Q: What does PBEsol give for the C interstitial at the Σ9 (221)[1$\bar{1}$0] symmetric tilt GB of RuAl (CsCl structure) (1.25 at/nm² of solute) (remark: not checked against measurements)?
A: The energy of segregation from the same kind of site in bulk RuAl to the most stable site (negative if bound) is -0.97 eV.